First-principles data

Crystal  Symmetry  Method  Electron-phonon coupling strength
Hf2TiN2  C2/m  linear response in r2SCAN  0.43
Y3As2Se  Immm  linear response in r2SCAN  0.22
La2Rh4Zn3  Cmce  linear response in r2SCAN  0.408
ScNiGe  Pnma  linear response in r2SCAN  0.37
Nb2VC2  C2/m  linear response in r2SCAN  0.37
HfW7  P4/mmm  linear response in r2SCAN  0.20
Tb3ReB7  Cmcm  linear response in PBEsol  0.57
Ti6ON2  P-31m  linear response in r2SCAN  0.43